DFT results

Formula, System, Functional, Remark, "Reaction energy of filling the O vacancy (negative if favourable) (from ½Cl2, charge 0 when empty and +1 when filled, Fermi level at the conduction band minimum) [eV]", "Reaction energy of filling the O vacancy (negative if favourable) (from ½Cl2, charge +2 when empty and +1 when filled, Fermi level at the conduction band minimum) [eV]"
amorphous InGaZnO4 with one O atom replaced by Cl, "O site, first coordination shell in the undefected structure: 2 Ga (1.83, 1.85 Å) + 1 Zn (1.96 Å)", HSE06 (relaxed in HSE06), a learned potential made the glass; not checked against measurements; one site in one model, -1.89, -1.97